Calculated properties

According to PET-OMAD-S+D3(BJ) (machine-learned potential), monoclinic C4Te6 (space group No. 14) has a min. optical phonon freq. at Γ (imag. as negative) of 30.80 cm^-1.
At the MACE-MPA-0 (machine-learned potential) level, ZrGaNi6 (space group P4/mmm) shows a min. optical phonon freq. at Γ (imag. as negative) of 112.8 cm^-1.